Calculated properties

r2SCAN+rVV10 predicts that strontium-doped tetragonal ZrO₂ (space group P42/nmc) with Sr on 3.12% of its cation sites and compensating vacancies on 1.56% of its O sites (epitaxially strained to the (111) plane of the polar phase at +3% biaxial strain, in its own lowest-energy orientation, single Zr₃₁SrO₆₃ SQS) (remark: the tetragonal cell is distorted, and is tetragonal only on average) has a mean qB(Sr) of 1.60 e, a mean qB(Zr) of 2.69 e and a mean qB(O) of -1.35 e.
r2SCAN+rVV10 predicts that Sr-doped m-HfO₂ (P21/c), 3.12 cat% Sr, with 1.56% compensating O vacancies (epitaxially strained to the (001) plane of the polar phase at -3% biaxial strain, in its own lowest-energy orientation, single Hf₃₁SrO₆₃ SQS) has a mean qB(Sr) of 1.58 e, a mean qB(Hf) of 2.71 e and a mean qB(O) of -1.36 e.
r2SCAN+rVV10 gives Sr/W co-substituted Pca2₁ ZrO₂ (Sr on 3.12% of cation sites, W on 3.12% of cation sites) (fully relaxed, single Zr₃₀SrWO₆₄ SQS) a mean qB(Sr) of 1.59 e, a mean qB(Zr) of 2.69 e, a mean qB(W) of 3.13 e and a mean qB(O) of -1.33 e.
r2SCAN+rVV10 gives non-polar orthorhombic (Pbcn) HfO2 with Sr on 6.25% of the cation sites and compensating vacancies on 3.12% of the O sites, with the dopants filling adjacent cation planes in turn, normal to the polar phase's b axis (supercell of Hf₃₀Sr₂O₆₂, σij = 0 for all components) a mean qB(Sr) of 1.61 e, a mean qB(Hf) of 2.72 e and a mean qB(O) of -1.37 e.